Relaxed structures from a DFT study of Ni on Si's site at the Si core of the 90° Shockley partial in SiC (F-43m)

They can include metastable forms and reference structures, such as a clean host or a free molecule. Learned potentials proposed many of the starting structures, and made any amorphous part.

The defect in the dipole's cell (C288NiSi287, charge +3, net moment 1 μB), relaxed in r2SCAN:
576
Lattice="15.0888 -15.1411 0.0158 16.9147 15.1411 -0.0209 0 0 12.3218" pbc="T T T"
Si 17.454 -12.267 0.011
C 12.056 -10.419 0.011
C 17.397 -10.39 0.009
Si 13.834 -9.779 0.01
Si 19.143 -9.727 0.008
C 8.444 -7.888 0.017
C 13.823 -7.885 0.007
C 19.138 -7.864 0.007
Si 10.242 -7.254 0.008
Si 15.606 -7.252 0.006
Si 20.907 -7.245 0.008
C 15.643 -5.363 0.003
C 20.929 -5.378 0.008
Si 22.703 -4.781 0.022
Si 6.65 -4.672 0.011
Si 12.092 -4.727 0.003
Si 17.431 -4.731 0.002
C 22.755 -2.899 0.021
C 27.854 -2.919 0.005
C 12.181 -2.828 0.002
C 6.64 -2.708 0.008
Si 2.898 -2.202 0.004
Si 14.022 -2.207 0
C 2.654 -0.305 0.008
C 14.233 -0.32 0.002
C 16.249 2.207 -0.005
C 27.271 2.154 0.003
Si 29.044 2.826 -0.008
C 12.827 4.725 0
C 18.144 4.734 -0.002
C 23.546 4.679 0.027
Si 25.35 5.32 0.003
Si 9.341 5.393 -0.009
Si 14.608 5.36 -0.002
Si 19.947 5.355 0.002
C 9.34 7.241 -0.001
C 14.626 7.241 0.003
C 19.974 7.262 0
Si 11.106 7.853 0.018
Si 16.398 7.881 -0.003
Si 21.769 7.893 0.005
C 11.086 9.713 0.045
C 16.371 9.772 -0.007
C 21.767 9.82 -0.005
Si 12.833 10.354 0.003
Si 18.137 10.406 -0.01
Si 6.03 0.525 0.077
Si 23.54 2.751 0.063
Si 24.527 -2.323 0.168
C 25.06 -0.501 0.604
C 26.596 -0.496 1.314
C 13.06 -12.938 1.544
Si 14.814 -12.293 1.549
C 14.741 -10.407 1.549
Si 16.501 -9.763 1.55
C 16.492 -7.882 1.546
C 21.778 -7.881 1.548
Si 12.929 -7.26 1.549
Si 18.259 -7.242 1.547
C 12.965 -5.357 1.548
C 18.292 -5.366 1.543
Si 9.376 -4.692 1.538
Si 14.772 -4.734 1.544
Si 20.067 -4.747 1.545
C 20.147 -2.867 1.537
C 3.854 -2.811 1.546
C 9.424 -2.764 1.524
C 14.87 -2.841 1.542
Si 5.637 -2.167 1.549
Si 11.303 -2.184 1.534
Si 16.689 -2.207 1.534
C 22.166 -0.382 1.485
C 11.518 -0.294 1.519
C 16.908 -0.321 1.518
Si 13.383 0.33 1.526
Si 18.744 0.311 1.493
Si 30.182 0.311 1.506
Si 3.438 0.368 1.546
Ni 8.097 0.397 1.49
C 3.265 2.242 1.539
C 13.587 2.208 1.532
C 18.943 2.198 1.523
C 8.392 2.319 1.519
Si 26.267 2.72 1.55
Si 15.392 2.843 1.531
Si 20.785 2.801 1.529
Si 4.967 2.949 1.538
Si 10.157 2.892 1.528
C 15.473 4.728 1.537
C 20.839 4.708 1.539
C 26.243 4.66 1.538
C 10.194 4.758 1.535
Si 6.698 5.412 1.528
Si 11.973 5.364 1.542
Si 17.263 5.364 1.536
C 22.668 7.25 1.548
C 17.288 7.256 1.537
Si 13.745 7.866 1.544
Si 19.072 7.887 1.537
C 13.718 9.743 1.545
C 19.053 9.788 1.532
Si 15.469 10.391 1.533
Si 20.833 10.423 1.532
C 15.385 12.279 1.52
Si 17.123 12.927 1.519
C 16.915 14.821 1.51
C 20.029 -10.348 1.551
Si 11.13 -9.813 1.552
C 11.131 -7.894 1.55
Si 23.549 -7.287 1.551
Si 7.545 -7.247 1.557
C 23.545 -5.444 1.558
C 7.559 -5.304 1.55
Si 25.296 -4.836 1.623
Si 21.924 -2.27 1.55
Si 26.971 -2.331 1.552
C 5.325 -0.271 1.566
Si 22.649 5.321 1.565
C 11.98 7.228 1.554
C 25.268 -2.995 1.713
C 24.381 2.104 1.654
Si 23.917 0.23 1.865
C 19.531 -0.335 3.05
C 29.293 -0.339 3.007
Si 21.332 0.268 3.014
Si 27.406 0.262 2.959
C 15.722 -12.926 3.088
Si 17.456 -12.27 3.097
C 12.052 -10.428 3.089
C 17.395 -10.396 3.091
Si 13.832 -9.784 3.088
Si 19.141 -9.74 3.095
C 8.442 -7.892 3.096
C 13.824 -7.89 3.086
C 19.131 -7.879 3.089
Si 10.238 -7.25 3.091
Si 15.606 -7.255 3.086
Si 20.894 -7.263 3.086
C 15.645 -5.367 3.082
C 20.905 -5.412 3.085
C 10.262 -5.321 3.088
Si 22.672 -4.841 3.09
Si 6.649 -4.674 3.091
Si 12.083 -4.716 3.087
Si 17.431 -4.733 3.082
C 22.677 -3.018 3.086
C 27.858 -2.905 3.099
C 12.155 -2.809 3.09
C 17.529 -2.847 3.075
C 6.639 -2.702 3.086
Si 2.887 -2.206 3.083
Si 14.01 -2.202 3.08
Si 19.322 -2.222 3.073
Si 8.533 -2.141 3.07
C 2.656 -0.306 3.081
C 14.212 -0.314 3.07
C 8.874 -0.237 3.136
Si 0.828 0.328 3.069
Si 16.061 0.323 3.062
Si 10.744 0.389 3.055
Si 5.963 0.517 3.082
C 10.975 2.247 3.073
C 16.252 2.207 3.066
C 21.648 2.155 3.092
C 27.247 2.159 3.062
C 5.838 2.332 3.089
Si 18.068 2.837 3.065
Si 29.033 2.814 3.059
Si 7.582 2.943 3.069
Si 12.768 2.858 3.075
C 12.83 4.732 3.083
C 18.145 4.731 3.073
C 23.541 4.676 3.126
C 7.576 4.792 3.072
Si 25.349 5.316 3.085
Si 9.34 5.4 3.075
Si 14.611 5.362 3.079
Si 19.948 5.351 3.078
C 9.337 7.248 3.081
C 14.627 7.242 3.082
C 19.973 7.259 3.077
Si 11.109 7.848 3.1
Si 16.397 7.88 3.077
Si 21.768 7.89 3.083
C 11.095 9.697 3.127
C 16.369 9.77 3.073
C 21.764 9.819 3.074
Si 12.833 10.357 3.091
Si 18.133 10.403 3.07
C 18.047 12.298 3.059
Si 14.475 12.914 3.052
Si 23.528 2.751 3.183
Si 24.359 -2.347 3.265
C 23.842 -0.514 3.729
C 22.299 -0.501 4.4
C 26.741 -0.383 4.545
C 13.044 -12.942 4.62
Si 14.807 -12.298 4.627
C 14.736 -10.411 4.629
C 20.032 -10.363 4.637
Si 11.149 -9.792 4.63
Si 16.498 -9.767 4.63
C 11.142 -7.883 4.627
C 16.489 -7.885 4.627
C 21.778 -7.873 4.627
Si 7.542 -7.252 4.637
Si 12.935 -7.256 4.625
Si 23.549 -7.275 4.638
Si 18.256 -7.246 4.626
C 12.972 -5.356 4.62
C 18.287 -5.372 4.623
C 23.548 -5.426 4.643
C 7.549 -5.313 4.633
Si 20.061 -4.76 4.622
Si 9.363 -4.689 4.632
Si 14.775 -4.732 4.62
C 20.134 -2.89 4.617
C 3.833 -2.823 4.621
C 14.875 -2.84 4.613
C 9.388 -2.736 4.646
Si 21.907 -2.327 4.608
Si 26.967 -2.273 4.629
Si 5.606 -2.179 4.618
Si 11.286 -2.164 4.64
Si 16.69 -2.205 4.612
C 5.318 -0.273 4.613
C 11.522 -0.268 4.636
C 16.899 -0.318 4.602
Si 13.405 0.344 4.619
Si 18.721 0.315 4.592
Si 30.16 0.308 4.567
Si 3.462 0.358 4.614
C 3.266 2.236 4.62
C 13.613 2.221 4.612
C 18.929 2.203 4.609
C 8.434 2.336 4.636
Si 15.409 2.848 4.609
Si 20.764 2.815 4.616
Si 26.339 2.8 4.635
Si 4.976 2.922 4.644
Si 10.21 2.949 4.619
C 15.483 4.734 4.617
C 20.831 4.716 4.623
C 26.279 4.705 4.62
C 10.21 4.788 4.617
Si 22.641 5.33 4.647
Si 6.693 5.419 4.614
Si 11.988 5.384 4.627
Si 17.269 5.364 4.615
C 11.988 7.241 4.638
C 17.289 7.256 4.617
C 22.662 7.251 4.629
Si 13.752 7.872 4.625
Si 19.071 7.882 4.617
C 13.724 9.743 4.625
C 19.046 9.782 4.611
Si 15.47 10.396 4.613
Si 20.823 10.412 4.613
C 15.385 12.287 4.598
Si 17.124 12.928 4.598
C 16.91 14.822 4.579
Si 25.306 -4.823 4.681
C 25.283 -2.973 4.737
Si 8.456 0.532 4.688
C 24.556 2.138 4.739
Si 24.99 0.257 4.951
Si 21.504 0.26 6.042
C 12.184 -2.825 6.149
Si 8.325 -2.181 6.146
Si 19.333 -2.218 6.148
C 7.775 -0.313 6.134
C 14.254 -0.314 6.142
C 19.615 -0.337 6.094
C 29.376 -0.341 6.124
Si 0.832 0.327 6.149
Si 16.071 0.325 6.14
Si 27.573 0.261 6.079
C 21.68 2.156 6.133
Si 18.068 2.842 6.15
C 7.573 4.813 6.15
C 18.052 12.303 6.142
Si 14.482 12.907 6.141
C 15.719 -12.927 6.167
Si 17.455 -12.275 6.173
C 12.056 -10.421 6.171
C 17.396 -10.395 6.17
Si 13.834 -9.781 6.17
Si 19.142 -9.732 6.169
C 8.443 -7.89 6.177
C 13.825 -7.887 6.166
C 19.138 -7.866 6.166
Si 10.241 -7.257 6.166
Si 15.606 -7.252 6.166
Si 20.905 -7.241 6.167
C 15.645 -5.363 6.161
C 20.928 -5.375 6.167
C 10.272 -5.336 6.156
Si 22.703 -4.779 6.182
Si 6.603 -4.72 6.173
Si 12.091 -4.725 6.157
Si 17.432 -4.729 6.161
C 22.755 -2.898 6.182
C 27.856 -2.915 6.166
C 6.533 -2.816 6.169
C 17.533 -2.842 6.153
Si 2.895 -2.206 6.168
Si 14.027 -2.202 6.152
C 2.681 -0.307 6.165
Si 6.045 0.383 6.193
Si 10.904 0.524 6.244
C 16.259 2.211 6.151
C 27.271 2.154 6.164
C 5.874 2.265 6.163
C 11.068 2.362 6.158
Si 23.539 2.75 6.223
Si 29.045 2.825 6.153
Si 12.827 2.91 6.159
Si 7.574 2.98 6.161
C 18.144 4.732 6.157
C 23.544 4.677 6.187
C 12.863 4.77 6.165
Si 19.944 5.349 6.162
Si 25.349 5.319 6.164
Si 9.344 5.412 6.158
Si 14.631 5.383 6.161
C 9.341 7.254 6.161
C 14.638 7.258 6.164
C 19.965 7.25 6.161
Si 11.109 7.863 6.18
Si 16.404 7.889 6.158
Si 21.755 7.875 6.166
C 11.087 9.72 6.207
C 16.373 9.777 6.154
C 21.736 9.784 6.156
Si 12.835 10.359 6.164
Si 18.136 10.407 6.152
Si 24.527 -2.322 6.329
C 25.06 -0.499 6.765
Si 8.783 0.541 7.4
C 26.597 -0.494 7.474
C 9.415 -2.747 7.634
C 22.164 -0.381 7.645
C 13.061 -12.938 7.705
Si 14.815 -12.294 7.709
C 14.74 -10.408 7.709
C 20.03 -10.36 7.702
Si 11.13 -9.814 7.712
Si 16.501 -9.764 7.709
C 11.132 -7.896 7.707
C 16.491 -7.882 7.706
C 21.774 -7.868 7.706
Si 12.931 -7.262 7.706
Si 23.547 -7.279 7.714
Si 7.545 -7.249 7.72
Si 18.258 -7.241 7.705
C 12.969 -5.36 7.7
C 18.291 -5.364 7.702
C 23.545 -5.438 7.72
C 7.555 -5.308 7.708
Si 9.373 -4.689 7.679
Si 14.774 -4.733 7.7
Si 20.067 -4.746 7.706
C 20.146 -2.865 7.697
C 3.84 -2.819 7.716
C 14.876 -2.839 7.695
Si 21.923 -2.269 7.711
Si 26.972 -2.329 7.713
Si 5.616 -2.169 7.728
Si 11.333 -2.172 7.676
Si 16.694 -2.204 7.692
C 11.7 -0.299 7.711
C 16.915 -0.317 7.675
Si 13.481 0.334 7.7
Si 18.748 0.312 7.652
Si 30.189 0.312 7.668
Si 3.474 0.357 7.721
C 3.264 2.234 7.697
C 13.631 2.22 7.697
C 18.945 2.199 7.685
C 8.449 2.342 7.659
Si 26.267 2.72 7.711
Si 20.786 2.802 7.691
Si 4.973 2.922 7.681
Si 15.419 2.852 7.697
Si 10.207 2.972 7.691
C 15.488 4.737 7.7
C 20.839 4.707 7.701
C 26.243 4.66 7.699
C 10.218 4.808 7.703
Si 22.649 5.319 7.727
Si 6.689 5.43 7.684
Si 11.993 5.394 7.704
Si 17.272 5.368 7.699
C 11.991 7.249 7.716
C 22.667 7.247 7.709
C 17.291 7.259 7.699
Si 13.754 7.879 7.706
Si 19.072 7.886 7.699
C 13.723 9.753 7.708
C 19.049 9.786 7.695
Si 15.473 10.397 7.696
Si 20.827 10.418 7.695
C 15.39 12.284 7.683
Si 17.129 12.929 7.682
C 16.929 14.823 7.673
Si 25.297 -4.832 7.785
C 5.332 -0.268 7.769
C 24.38 2.105 7.815
C 25.268 -2.992 7.875
Si 23.916 0.231 8.026
C 9.052 -0.269 9.061
Si 27.406 0.263 9.12
C 12.052 -10.426 9.249
C 17.395 -10.395 9.249
Si 13.832 -9.784 9.248
Si 19.14 -9.738 9.244
C 13.824 -7.889 9.246
C 19.13 -7.877 9.245
Si 10.24 -7.251 9.245
Si 15.606 -7.254 9.245
Si 20.893 -7.259 9.247
C 15.644 -5.365 9.242
C 20.904 -5.409 9.248
C 10.267 -5.322 9.231
Si 12.09 -4.722 9.238
Si 17.43 -4.731 9.242
C 22.676 -3.016 9.248
C 12.177 -2.821 9.231
C 17.528 -2.845 9.237
C 6.667 -2.675 9.249
Si 14.03 -2.2 9.236
Si 19.322 -2.221 9.235
Si 8.597 -2.133 9.2
C 14.271 -0.314 9.249
C 19.53 -0.333 9.213
C 29.295 -0.338 9.167
Si 0.837 0.329 9.236
Si 16.089 0.323 9.234
Si 21.331 0.269 9.176
Si 10.878 0.361 9.23
C 10.998 2.242 9.222
C 16.265 2.21 9.236
C 27.247 2.16 9.223
C 5.837 2.344 9.234
Si 18.075 2.84 9.231
Si 29.033 2.815 9.219
Si 12.786 2.862 9.233
Si 7.577 2.982 9.189
C 12.839 4.736 9.242
C 18.15 4.734 9.237
C 7.573 4.817 9.215
Si 25.35 5.317 9.247
Si 9.341 5.417 9.236
Si 14.617 5.366 9.24
Si 19.951 5.354 9.241
C 14.631 7.246 9.244
C 9.338 7.26 9.245
C 19.978 7.264 9.239
Si 16.401 7.883 9.239
Si 21.773 7.896 9.245
C 16.372 9.773 9.236
C 21.773 9.828 9.235
Si 18.137 10.406 9.234
C 18.052 12.301 9.227
Si 14.476 12.915 9.214
C 15.722 -12.925 9.25
Si 17.456 -12.271 9.25
C 8.443 -7.891 9.258
Si 22.671 -4.839 9.253
Si 6.662 -4.66 9.252
C 27.859 -2.902 9.261
Si 2.894 -2.202 9.252
C 2.672 -0.303 9.259
Si 5.987 0.521 9.315
C 21.648 2.156 9.254
Si 23.528 2.752 9.345
C 23.542 4.678 9.288
Si 11.111 7.854 9.262
C 11.096 9.702 9.289
Si 12.834 10.36 9.253
Si 24.358 -2.345 9.427
C 23.841 -0.513 9.89
Si 8.294 0.539 10.514
C 22.298 -0.501 10.562
C 26.74 -0.382 10.705
Si 30.157 0.309 10.727
C 8.401 2.349 10.723
C 16.904 14.823 10.739
C 13.044 -12.94 10.782
Si 14.806 -12.296 10.787
C 14.736 -10.409 10.79
C 20.028 -10.344 10.789
Si 11.148 -9.789 10.791
Si 16.498 -9.765 10.789
C 11.141 -7.88 10.787
C 16.488 -7.884 10.788
C 21.779 -7.871 10.789
Si 12.935 -7.255 10.786
Si 23.549 -7.273 10.801
Si 7.547 -7.245 10.799
Si 18.256 -7.245 10.786
C 12.97 -5.355 10.781
C 18.286 -5.372 10.784
C 23.547 -5.425 10.806
C 7.565 -5.3 10.792
Si 20.06 -4.76 10.785
Si 25.306 -4.822 10.844
Si 9.384 -4.697 10.782
Si 14.774 -4.732 10.783
C 20.133 -2.89 10.78
C 3.863 -2.805 10.788
C 9.451 -2.77 10.765
C 14.875 -2.841 10.78
Si 21.906 -2.326 10.77
Si 26.966 -2.273 10.79
Si 11.327 -2.187 10.78
Si 16.691 -2.205 10.778
Si 5.65 -2.148 10.796
C 11.579 -0.3 10.797
C 16.907 -0.319 10.778
Si 13.423 0.33 10.786
Si 18.724 0.316 10.761
Si 3.456 0.369 10.804
C 3.263 2.243 10.78
C 13.603 2.21 10.778
C 18.932 2.204 10.775
Si 15.403 2.845 10.776
Si 20.766 2.817 10.779
Si 26.339 2.801 10.796
Si 10.176 2.918 10.755
Si 4.963 2.951 10.775
C 15.479 4.73 10.78
C 20.833 4.72 10.786
C 26.279 4.706 10.782
C 10.204 4.769 10.77
Si 22.644 5.334 10.809
Si 6.695 5.42 10.765
Si 11.978 5.372 10.783
Si 17.268 5.364 10.778
C 11.985 7.232 10.798
C 17.291 7.257 10.779
C 22.667 7.259 10.79
Si 13.749 7.866 10.785
Si 19.076 7.888 10.779
C 13.723 9.74 10.786
C 19.058 9.791 10.774
Si 15.469 10.394 10.774
Si 20.839 10.428 10.774
C 15.384 12.285 10.761
Si 17.122 12.929 10.76
C 25.283 -2.973 10.899
C 5.338 -0.254 10.862
C 24.556 2.139 10.9
Si 24.989 0.257 11.112
C 8.748 -0.218 12.133
Si 21.505 0.259 12.205
Si 27.571 0.261 12.239
C 15.719 -12.924 12.328
C 10.273 -5.334 12.324
C 17.532 -2.844 12.319
Si 19.333 -2.219 12.311
Si 8.52 -2.141 12.298
C 19.618 -0.338 12.26
C 29.372 -0.342 12.284
Si 0.814 0.329 12.31
Si 16.059 0.321 12.313
Si 10.708 0.387 12.302
C 10.96 2.241 12.302
C 21.681 2.157 12.295
C 5.836 2.34 12.315
Si 18.064 2.842 12.313
Si 7.575 2.949 12.294
Si 12.758 2.852 12.313
C 7.575 4.798 12.307
C 18.054 12.302 12.302
Si 14.479 12.905 12.301
